- BCoNi (010) (Fdd2), 9.2 Å thick film: PBEsol WF 5.39 eV
- Sc5Se4Si, thin film exposing the (100) face, roughly 9 Å in thickness, corresponding to a {310} face of the cubic parent: LDA WF 3.47 eV